First-principles data

r2SCAN+rVV10 gives CuPd3Ba8 (R-3m) a quadrupole coupling size (Cu) of 5.81 MHz and a highest NQR line (Cu) of 2.91 MHz.

DFT-r2SCAN gives Cd3Au2Cs2 (C2/m) a quadrupole coupling size (Au) of 358 MHz and a highest NQR line (Au) of 180 MHz.

DFT-r2SCAN predicts that Al2Os2GdB (P4/mmm) has a quadrupole coupling size (Os) of 438 MHz and a highest NQR line (Os) of 249 MHz.

DFT-r2SCAN predicts that Ga2Au2HfLa (P-6m2) has a quadrupole coupling size (Hf) of 84.4 MHz, a highest NQR line (Hf) of 18.1 MHz, a field gradient Vzz (Au) of 24.7 ×10²¹ V/m², a field gradient's asymmetry (Au) of 0.00, a quadrupole coupling size (Au) of 327 MHz and a highest NQR line (Au) of 164 MHz.

DFT-r2SCAN gives CuIrSrGe2 (I-4m2) a quadrupole coupling size (Ir) of 234 MHz and a highest NQR line (Ir) of 117 MHz.

DFT-r2SCAN gives Sn2Ga3AuCa3 (P-62m) a quadrupole coupling size (Au) of 64.4 MHz and a highest NQR line (Au) of 32.2 MHz.

DFT-r2SCAN gives In3Ir2RhMg3 (P-62m) a quadrupole coupling size (Ir) of 20.1 MHz and a highest NQR line (Ir) of 10.0 MHz.

DFT-r2SCAN predicts that Ru2CoCaB2 (Cmmm) has a quadrupole coupling size (Co) of 117 MHz, a highest NQR line (Co) of 24.7 MHz, a field gradient Vzz (Ru) of 6.76 ×10²¹ V/m², a field gradient's asymmetry (Ru) of 0.36, a quadrupole coupling size (Ru) of 75.2 MHz and a highest NQR line (Ru) of 22.0 MHz.